Simulation summary

compound	space group	functional	result
Ni₅Ga₂C (nickel gallium carbide)	Cmmm	r2SCAN	ΔH_f -0.1 eV per atom
Pd4Pt2Au3Bi	P4mm	r²SCAN+rVV10	density ρ 16.36 g/cm^3; energy above the lowest-energy combination of other phases 39 meV/atom; crystal binding energy relative to isolated atoms 4.51 eV per atom; D(E_F) 0.71 per eV per atom